1. 4H-SiC in P63mc, interstitial H next to interstitial O, 4H polytype, charge 0, spin 1/2, about C1 symmetry, nucleus: C with 4 Si at 1.87 to 1.90 Å, 4.48 Å from the atom with the most spin: r2SCAN on HSE06 geometries (remark: this charge is never the stable one; in a test radical the isotropic part was over 25% off the all-electron value) ¹³C isotropic hyperfine parameter a_iso 25.3 MHz, dipolar part of the ¹³C hyperfine interaction, (A∥ − A_iso)/2 1.08 MHz
2. cubic diamond (carbon), Cl_C defect, charge -2, spin 1/2, about Cs symmetry, nucleus: C with 4 C at 1.48 to 1.56 Å, 1.48 Å from the atom with the most spin, mean of 2 alike: PBEsol on HSE06 geometries ¹³C isotropic hyperfine parameter a_iso -13.7 MHz, dipolar part of the ¹³C hyperfine interaction, (A∥ − A_iso)/2 0.88 MHz, Voronoi atomic spin population ρ 0.005 electrons